Simulation summary

| Formula | Symmetry | System | Method | Density of states within about 0.4 eV of the Fermi energy [states/eV per atom] |
|---|---|---|---|---|
| MgAgSe2O6 | C2/m | neutral O interstitial, 30-atom cell | HSEsol | 0.162 |